We ran PBEsol on La2RuAlO6 (R-3) and found that its magnetization M is 0.10 Bohr magnetons per atom.